| crystal | system | functional | remark | result |
|---|---|---|---|---|
| low-density amorphous InGaZnO$_4$ (5.24 g/cm³) | O atom (bonded to 2 Ga and 1 Zn; 3.71 Å from the defect) at interstitial H (charge -1; as a hydroxyl; nearest metals Ga at 2.5 Å, In at 2.8 Å, Zn at 3.1 Å, Ga at 3.2 Å and Zn at 5.4 Å) | r2SCAN meta-GGA | such values missed their lab check; a learned potential made the glass; it may ionize in a larger cell; metals trap two of the electrons, and in HSE06 such forms are almost never as stable as charge +1; includes a lasting rearrangement of the glass | quadrupole coupling C_Q of ¹⁷O 5.07 MHz; field-gradient asymmetry η 0.41 |
| amorphous In-Ga oxide (In:Ga = 3:1) | O atom (neighbours Ga at 1.89 Å (which has 4 O), In at 2.12 Å (5 O), In at 2.35 Å (7 O), In at 2.48 Å (6 O); 2.51 Å from the defect) at interstitial H (charge -1; as H on metal; nearest metals In at 1.8 Å, In at 1.9 Å, Ga at 2.8 Å, Ga at 3.2 Å and In at 3.5 Å) | HSE06 on r²SCAN geometries | such values missed their lab check; a learned potential made the glass; usually not the lowest form at this charge | quadrupole coupling C_Q of ¹⁷O 3.11 MHz; field-gradient asymmetry η 0.52 |
| glassy Ga$_2$O$_3$ | O atom (bonded to 3 Ga; 2.61 Å from the defect) at an O vacancy holding one H (charge -1; as H on metal; the missing O was bonded to 3 Ga; nearest metals Ga at 1.5 Å, Ga at 1.7 Å, Ga at 2.2 Å, Ga at 2.9 Å and Ga at 3.4 Å) | LAK on r²SCAN geometries | such values missed their lab check; a learned potential made the glass; metals trap two of the electrons, and in HSE06 such forms are almost never as stable as charge +1; includes a lasting rearrangement of the glass | quadrupole coupling C_Q of ¹⁷O 5.07 MHz |
| amorphous In-Ga-Zn-O (In:Ga:Zn = 3:1:2) | O atom (bonded to 3 In and 1 Zn; 3.86 Å from the defect) at interstitial H (charge -1; as a hydroxyl; nearest metals Zn at 2.2 Å, In at 2.4 Å, In at 2.6 Å, In at 2.7 Å and Ga at 3.0 Å) | LAK on r²SCAN geometries | such values missed their lab check; a learned potential made the glass; metals trap two of the electrons, and in HSE06 such forms are almost never as stable as charge +1 | quadrupole coupling C_Q of ¹⁷O 3.07 MHz |
| amorphous In-Ga-Zn-O (In:Ga:Zn = 5:1:3) | O atom (bonded to 1 In, 2 Ga and 1 Zn at 1.90 to 2.27 Å), non-defective cell, melt-quench realization 2 | r²SCAN with semicore states | such values missed their lab check; a learned potential made the glass | quadrupole coupling C_Q of ¹⁷O 3.07 MHz |
| a-InGaO (In:Ga = 1:1) | O atom (bonded to 3 In and 1 Ga; 3.19 Å from the defect) at an O vacancy (charge 0; the missing O was bonded to 1 In and 3 Ga; nearest metals In at 1.5 Å, Ga at 1.6 Å, Ga at 2.7 Å, Ga at 2.7 Å and Ga at 3.1 Å) | HSE06 on r²SCAN geometries | such values missed their lab check; a learned potential made the glass; includes a lasting rearrangement of the glass | quadrupole coupling C_Q of ¹⁷O 3.72 MHz |
| amorphous In-Ga-Zn-O (In:Ga:Zn = 1:1:2) | O atom (bonded to 2 In, 1 Ga and 2 Zn; 3.29 Å from the defect) at an O vacancy holding one H (charge -1; as H on metal; the missing O was bonded to 2 Ga and 1 Zn; nearest metals In at 1.8 Å, Zn at 2.1 Å, Ga at 2.7 Å, In at 3.0 Å and Ga at 3.1 Å) | HSE06 on r²SCAN geometries | such values missed their lab check; a learned potential made the glass; it may ionize in a larger cell; metals trap two of the electrons, and in HSE06 such forms are almost never as stable as charge +1 | quadrupole coupling C_Q of ¹⁷O -1.49 MHz |
| amorphous In-Ga-Zn-O (In:Ga:Zn = 2:1:1) | O atom (bonded to 3 In at 2.00 to 2.11 Å), non-defective cell, melt-quench realization 5 | LAK on r²SCAN geometries | such values missed their lab check; a learned potential made the glass | quadrupole coupling C_Q of ¹⁷O 4.27 MHz |
| a-InZnO (In:Zn = 2:1) | O atom (bonded to 1 In and 3 Zn; 3.33 Å from the defect) at an O vacancy holding one H (charge +1; as H on metal; the missing O was bonded to 3 In and 1 Zn; nearest metals Zn at 2.2 Å, In at 2.2 Å, In at 2.3 Å, In at 2.3 Å and Zn at 3.4 Å) | LAK on r²SCAN geometries | such values missed their lab check; a learned potential made the glass | quadrupole coupling C_Q of ¹⁷O -1.19 MHz |
| a-GaZnO (Ga:Zn = 1:1) | O atom (neighbours Ga at 1.82 Å (which has 3 O), Ga at 1.89 Å (4 O), Zn at 1.93 Å (3 O); 2.92 Å from the defect) at an O vacancy (charge +2; the missing O was bonded to 2 Ga and 2 Zn; nearest metals Ga at 2.5 Å, Zn at 2.6 Å, Zn at 3.0 Å, Ga at 3.1 Å and Zn at 3.1 Å) | LAK on r²SCAN geometries | such values missed their lab check; a learned potential made the glass | quadrupole coupling C_Q of ¹⁷O 6.29 MHz; field-gradient asymmetry η 0.15 |
| amorphous In-Ga-Zn-O (In:Ga:Zn = 2:2:1) | O atom (bonded to 3 In and 1 Zn at 1.96 to 2.18 Å), non-defective cell, melt-quench realization 8 | r2SCAN meta-GGA | such values missed their lab check; a learned potential made the glass | quadrupole coupling C_Q of ¹⁷O -1.16 MHz; field-gradient asymmetry η 0.85 |
| amorphous In-Ga-Zn-O (In:Ga:Zn = 2:1:2) | O atom (bonded to 1 In and 3 Zn; 2.50 Å from the defect) at an O vacancy (charge +2; the missing O was bonded to 2 In and 1 Zn; nearest metals In at 2.1 Å, In at 2.4 Å, Zn at 2.7 Å, Ga at 3.1 Å and Zn at 3.4 Å) | HSE06 on r²SCAN geometries | such values missed their lab check; a learned potential made the glass | quadrupole coupling C_Q of ¹⁷O 3.17 MHz |